transition-state theory on ωB97M-V//r2SCAN+rVV10 predicts that the reaction O-H* + Hf(OtBu)4 → O-Hf(OtBu)3* + tBuOH (Hf(OtBu)4 = tetrakis(tert-butoxo)hafnium) at a full inhibitor layer of (dimethylamino)trimethylsilane (bound by SiMe3(NMe2) + H* → SiC3H9* + C2H7N; 2.5 per nm²), less one molecule per cell, on a-HfO2 slab with 6.7 surface OH per nm² (cell footprint 1.19 nm², gas pressure set to 10 Pa) (remark: not checked against measurements; crowded by its periodic images; one patch of a glass that a learned potential made; with estimated vibrations) has a log10 of the net rate per site in s⁻¹ at 150 °C, ignoring competing reactions of -8.5, a log10 of the net rate per site in s⁻¹ at 250 °C, ignoring competing reactions of -8.2 and a log10 of the net rate per site in s⁻¹ at 350 °C, ignoring competing reactions of -8.0.
transition-state theory on r2SCAN+rVV10 gives the reaction [C4H9S]* + HfCp(NMe2)3 → NMe2* + [C4H9S]Hf(C5H5)(NMe2)2* (HfCp(NMe2)3 = (cyclopentadienyl)tris(dimethylamido)hafnium) at a full inhibitor layer of diethyl sulfide (bound by Et2S → C4H9S* + ½ H2; 2.7 per nm²), less one molecule per cell, on clean copper (111) surface (cell footprint 1.48 nm², gas pressure set to 10 Pa) (remark: not checked against measurements; an unconfirmed saddle; the product can fall back, so it assumes a further step that takes 1 s; with estimated vibrations) a log10 of the net rate per site in s⁻¹ at 150 °C, ignoring competing reactions of -18.2, a log10 of the net rate per site in s⁻¹ at 250 °C, ignoring competing reactions of -17.7 and a log10 of the net rate per site in s⁻¹ at 350 °C, ignoring competing reactions of -17.3.
transition-state theory on r2SCAN+rVV10 gives the reaction O-[C3H9Si]* + Si2Cl6 → O-Si(SiCl3)Cl2* + [C3H9Si]Cl at a full inhibitor layer of (dimethylamino)trimethylsilane (bound by SiMe3(NMe2) + H* → SiC3H9* + C2H7N; 2.8 per nm²), less one molecule per cell, on amorphous SiO2 with 4.1 OH per nm² (1.45 nm² cell, gas at 10 Pa) (remark: not checked against measurements; a higher saddle may lie on the way; one patch of a glass that a learned potential made; the slab has a lower form; with estimated vibrations) a log10 of the net rate per site in s⁻¹ at 250 °C, ignoring competing reactions of -20.5, a log10 of the net rate per site in s⁻¹ at 400 °C, ignoring competing reactions of -16.3 and a log10 of the net rate per site in s⁻¹ at 550 °C, ignoring competing reactions of -13.5.
transition-state theory on ωB97M-V//r2SCAN+rVV10 gives the reaction N-H* + Mo(NtBu)2(NMe2)2 → N-Mo(NtBu)2(NMe2)* + HNMe2 (Mo(NtBu)2(NMe2)2 = bis(tert-butylimido)bis(dimethylamido)molybdenum) at a full inhibitor layer of acetylacetone (enol) (bound by Hacac + NH2* → C5H7O2* + NH3; 3.4 per nm²), less one molecule per cell, on amorphous Si3N4 with 4.3 NH2 and 4.3 NH per nm² (1.16 nm² cell, gas at 10 Pa) (remark: not checked against measurements; crowded by its periodic images; from a constrained structure, not a true saddle; its edge-sharing tetrahedra may be unusually reactive; one patch of a glass that a learned potential made; the slab has a lower form; with estimated vibrations) a log10 of the net rate per site in s⁻¹ at 150 °C, ignoring competing reactions of -32.7, a log10 of the net rate per site in s⁻¹ at 250 °C, ignoring competing reactions of -27.4 and a log10 of the net rate per site in s⁻¹ at 350 °C, ignoring competing reactions of -23.9.
transition-state theory on rev-vdW-DF2//r2SCAN+rVV10 gives the reaction MoF6 → MoF5* + F* at a full inhibitor layer of butylphosphonic acid (bound by BuPO3H2 + OH* → PC4H10O3* + H2O; 5.4 per nm²) on a-Al2O3 slab with 7.2 surface OH per nm² (cell footprint 1.11 nm², gas pressure set to 10 Pa) (remark: not checked against measurements; from a constrained structure, not a true saddle; one patch of a glass that a learned potential made; the final products' energy is unknown; the reference layer relaxed to a lower form; the slab has a lower form; with estimated vibrations) a log10 of the net rate per site in s⁻¹ at 250 °C, ignoring competing reactions of -57.3, a log10 of the net rate per site in s⁻¹ at 400 °C, ignoring competing reactions of -44.8 and a log10 of the net rate per site in s⁻¹ at 550 °C, ignoring competing reactions of -36.8.
transition-state theory on r2SCAN+rVV10 predicts that the reaction SiMe3(NHSiMe3) → SiMe3* + NHSiMe3* (SiMe3(NHSiMe3) = hexamethyldisilazane) on clean molybdenum (110) surface (cell footprint 1.12 nm², gas pressure set to 10 Pa) (remark: this method missed its lab check on sticking probabilities; crowded by its periodic images; from a constrained structure, not a true saddle; the product can fall back, so it assumes a further step that takes 1 s; with estimated vibrations) has a log10 of the net rate per site in s⁻¹ at 150 °C, ignoring competing reactions of 4.3, a log10 of the net rate per site in s⁻¹ at 250 °C, ignoring competing reactions of 4.3, a log10 of the net rate per site in s⁻¹ at 350 °C, ignoring competing reactions of 4.1 and a log10 of the net rate per site in s⁻¹ at 450 °C, ignoring competing reactions of 2.2.
transition-state theory on optB88-vdW//r2SCAN+rVV10 gives the reaction Ru(tmm)(CO)3 → Ru(tmm)(CO)2* + CO* (Ru(tmm)(CO)3 = tricarbonyl(trimethylenemethane)ruthenium) at a full inhibitor layer of 1,2,4-triazole (bound by triazole → C2H3N3*; 3.8 per nm²), less one molecule per cell, on clean ruthenium (0001) surface (cell footprint 1.57 nm², gas pressure set to 10 Pa) (remark: not checked against measurements; from a constrained structure, not a true saddle; the inhibitors move aside, over an unknown barrier; the top may be a constrained point on the way into the layer; with estimated vibrations) a log10 of the net rate per site in s⁻¹ at 150 °C, ignoring competing reactions of 4.1, a log10 of the net rate per site in s⁻¹ at 250 °C, ignoring competing reactions of 1.3 and a log10 of the net rate per site in s⁻¹ at 350 °C, ignoring competing reactions of -1.2.
transition-state theory on rev-vdW-DF2//r2SCAN+rVV10 gives the reaction MoOF4 → MoOF3* + F* at a full inhibitor layer of acetylacetone (enol) (bound by Hacac → C5H7O2* + ½ H2; 3.4 per nm²), less one molecule per cell, on clean (100) surface of TiN (cell footprint 1.78 nm², gas pressure set to 10 Pa) (remark: not checked against measurements; its electronic state is in doubt; with estimated vibrations) a log10 of the net rate per site in s⁻¹ at 250 °C, ignoring competing reactions of 4.2, a log10 of the net rate per site in s⁻¹ at 400 °C, ignoring competing reactions of 4.2 and a log10 of the net rate per site in s⁻¹ at 550 °C, ignoring competing reactions of 4.1.
transition-state theory on r2SCAN+rVV10 predicts that the reaction AlMe2(OiPr) → AlC4H10O* + CH3* (AlMe2(OiPr) = isopropoxodimethylaluminium) at a full inhibitor layer of bis(dimethylamino)dimethylsilane (bound by SiMe2(NMe2)2 → SiC4H12N* + C2H6N*; 1.3 per nm²) on clean tungsten (110) surface (cell footprint 1.48 nm², gas pressure set to 10 Pa) (remark: not checked against measurements; from a constrained structure, not a true saddle; the product can fall back, so it assumes a further step that takes 1 s; the top may be a constrained point on the way into the layer; with estimated vibrations) has a log10 of the net rate per site in s⁻¹ at 150 °C, ignoring competing reactions of -3.7, a log10 of the net rate per site in s⁻¹ at 250 °C, ignoring competing reactions of -4.2 and a log10 of the net rate per site in s⁻¹ at 350 °C, ignoring competing reactions of -5.9.
transition-state theory on rev-vdW-DF2//r2SCAN+rVV10 gives the reaction Ru(tmm)(CO)3 → Ru(tmm)(CO)2* + CO (Ru(tmm)(CO)3 = tricarbonyl(trimethylenemethane)ruthenium) at a full inhibitor layer of acetic acid (bound by AcOH + OH* → C2H3O2* + H2O; 3.9 per nm²), less one molecule per cell, on a-Ta2O5 slab with 4.7 surface OH per nm² (cell footprint 1.27 nm², gas pressure set to 10 Pa) (remark: not checked against measurements; from a constrained structure, not a true saddle; one patch of a glass that a learned potential made; other bonds change too; the slab has a lower form; with estimated vibrations) a log10 of the net rate per site in s⁻¹ at 150 °C, ignoring competing reactions of -14.2, a log10 of the net rate per site in s⁻¹ at 250 °C, ignoring competing reactions of -11.7 and a log10 of the net rate per site in s⁻¹ at 350 °C, ignoring competing reactions of -9.9.
transition-state theory on rev-vdW-DF2//r2SCAN+rVV10 predicts that the reaction Ru(tmm)(CO)3 → Ru(tmm)(CO)2* + CO (Ru(tmm)(CO)3 = tricarbonyl(trimethylenemethane)ruthenium) at a full inhibitor layer of butylphosphonic acid (bound by BuPO3H2 + OH* → PC4H10O3* + H2O; 3.4 per nm²) on a-TiO2 slab with 4.1 surface OH per nm² (cell footprint 1.46 nm², gas pressure set to 10 Pa) (remark: not checked against measurements; one patch of a glass that a learned potential made; with estimated vibrations) has a log10 of the net rate per site in s⁻¹ at 150 °C, ignoring competing reactions of -22.9, a log10 of the net rate per site in s⁻¹ at 250 °C, ignoring competing reactions of -18.7 and a log10 of the net rate per site in s⁻¹ at 350 °C, ignoring competing reactions of -15.8.
transition-state theory on optB88-vdW//r2SCAN+rVV10 predicts that the reaction Ru(tmm)(CO)3 → C7H5O3Ru* + H* (by C-H scission; Ru(tmm)(CO)3 = tricarbonyl(trimethylenemethane)ruthenium) at a full inhibitor layer of acetylacetone (enol) (bound by Hacac → C5H7O2* + ½ H2; 2.7 per nm²) on clean cobalt (0001) surface (cell footprint 1.47 nm², gas pressure set to 10 Pa) (remark: not checked against measurements; an unconfirmed saddle; assumes that the H is carried off; the inhibitors move aside, over an unknown barrier; the top may be a constrained point on the way into the layer; with estimated vibrations) has a log10 of the net rate per site in s⁻¹ at 150 °C, ignoring competing reactions of -16.8, a log10 of the net rate per site in s⁻¹ at 250 °C, ignoring competing reactions of -13.8 and a log10 of the net rate per site in s⁻¹ at 350 °C, ignoring competing reactions of -11.8.